Formula & System & Theory & Remark & Result \\
\hline
thermal ALD of rhodium films on Rh(111) from Rh(CH$_{2}$CHCH$_{2}$)$_{3}$, with HCHO as the second reactant & doses: 10 Pa for 2 s then 100 Pa for 10 s, with 5 s purges & a mean-field microkinetic model on r2SCAN+rVV10//rev-vdW-DF2 (worse than guessing on published processes) & this model missed its lab check; the model has no sink for the precursor's carbon, so any that stays limits growth; the slab's lower magnetic state isn't used; self-limited growth, with solid C favoured & net number of Rh atoms deposited per unit area per cycle at 300 °C 0.70 atoms/nm²; net number of Rh atoms deposited per unit area per cycle at 400 °C 1.3 atoms/nm² \\
otherwise H-covered Si(001)-2×1 & reaction B(CH3)3(g) → B(CH3)2* + CH3* (dissociative adsorption) at the two atoms of one dimer (bare Si and bare Si), 2.36 nm² cell & RPBE//r2SCAN+rVV10 & not checked against measurements & adsorption energy E$_{ads}$ of the reactant (negative = exothermic) 0.26 eV; reaction energy ΔE (separated reactants → product) -1.36 eV \\
amorphous Ta2O5 with 4.7 OH per nm², carrying the product of O-H* + Ru(dmbd)(CO)3 → O-Ru(CO)3(dmbd·H)* & reaction Ru(CO)3(dmbd·H)* + H2 → RuH(CO)3* + dmbd·H2, 1.27 nm² cell & rev-vdW-DF2//r2SCAN+rVV10 & not checked against measurements; one patch of a glass that a learned potential made; the precursor's own reaction is doubtful; the slab has a lower form & adsorbed-product state energy with respect to the isolated reactants 0.05 eV; reaction energy to the fully separated products, referenced to the separated reactants 0.80 eV; energy of the separated products relative to the separated reactants, with surface annealing 0.47 eV; gaseous product desorption energy 0.75 eV \\
amorphous HfO2 & reaction Hf-O + H2 → Hf-H + H-O of one molecule with one Hf-O bond, at one 2.2 Å bond picked as typical, with the attacked Hf bonded to 8 O, and the leaving O to 3 Hf at angles of 103° and 144° to the bond & r2SCAN on r2SCAN+rVV10 geometries & the same calculation in r2SCAN+rVV10 missed its lab check on reaction energies; a learned potential made the glass; other bonds change too; the search is unsure in glasses with a metal; the attacked bond doesn't fully break & reaction energy relative to the gas-phase molecule and the pristine glass (negative = exothermic) 2.18 eV \\